Calculated properties

AlGa3P2N2 [No. 38]
functional: PET-OMat-S (machine-learned potential)
enthalpy of formation: -0.38 eV per atom

CaZn4Se5 [I-4m2]
functional: SCAN
remark: doubtful: it includes the strain energy of another functional's geometry
enthalpy of formation: -0.97 eV per atom

GaAlZnSe2STe [No. 1]
functional: optB88-vdW
enthalpy of formation: -0.80 eV per atom

In3PBi2 [No. 156]
functional: HSE
remark: doubtful: it includes the strain energy of another functional's geometry
enthalpy of formation: -0.07 eV per atom

FePTe [P21/c]
functional: GGA-PBEsol
enthalpy of formation: -0.48 eV per atom

TlCsSe [No. 12]
functional: GGA-PBEsol
enthalpy of formation: -0.75 eV per atom

CuPtMg4 [No. 97]
functional: DFT-LDA
enthalpy of formation: -0.42 eV per atom

YCsTe2 [No. 160]
functional: SCAN
enthalpy of formation: -1.60 eV per atom

NiCr4AgS8 [No. 216]
functional: DFT-LDA
remark: doubtful: it includes the strain energy of another functional's geometry
enthalpy of formation: -0.64 eV per atom

ZnCr2B [No. 194]
functional: PET-OMat-S (machine-learned potential)
enthalpy of formation: 0.06 eV per atom

Sn5S2Se2Te [No. 160]
functional: DFT-LDA
enthalpy of formation: -0.38 eV per atom

ordered AlAs0.25P0.75 [No. 25]
functional: GGA-PBEsol
enthalpy of formation: -0.54 eV per atom

Lu2Sc2S4BrCl3 [Fmm2]
functional: r²SCAN+D3(BJ)
enthalpy of formation: -2.41 eV per atom

GaAlIn4P2Sb4 [No. 1]
functional: PET-OMat-S (machine-learned potential)
enthalpy of formation: -0.16 eV per atom

ordered Mg0.6Zn0.4Te [No. 119]
functional: r²SCAN+D3(BJ)
enthalpy of formation: -0.82 eV per atom

BaN6 [No. 11]
functional: GGA-PBEsol
remark: doubtful: two programs disagree under PBEsol
enthalpy of formation: -0.27 eV per atom
expt.: formation enthalpy = -5.3 kcal/mol

Au4Nb3TaLa2 [No. 21]
functional: r²SCAN
enthalpy of formation: -0.18 eV per atom

InBF4 [I-42m]
functional: r²SCAN
enthalpy of formation: -2.70 eV per atom

V3ZrCN3 [No. 38]
functional: TM
enthalpy of formation: -1.07 eV per atom

TaCo3S4 [P-43m]
functional: MACE-MPA-0 (machine-learned potential)
remark: not the ground state
enthalpy of formation: -0.49 eV per atom

In2Pb2STe4 [No. 164]
functional: r²SCAN+rVV10
enthalpy of formation: -0.46 eV per atom

RhRuTa2 [No. 225]
functional: RPA@r²SCAN
enthalpy of formation: -0.26 eV per atom

Ta4Re [R-3m]
functional: HSE
enthalpy of formation: -0.27 eV per atom

LaAu2ZnGe2 [P-3m1]
functional: SevenNet-0 (machine-learned potential)
remark: doubtful: it relaxed to a cell whose proportions differ from the given one's by over 8%
enthalpy of formation: -0.49 eV per atom